1. β-Si3N4(0001) with 6.0 OH/nm² and 6.0 NH/nm², band of the bend of NH bonded to two Si (mixed with the antisymmetric Si-N stretch of NH bonded to two Si; the higher in wavenumber of 2 such; 9 modes per cell), simulation cell of 1.5 nm²: PBEsol (remark: not checked against measurements; rough, from few k-points) infrared intensity (per cell, summed over both in-plane directions) 1800 km/mol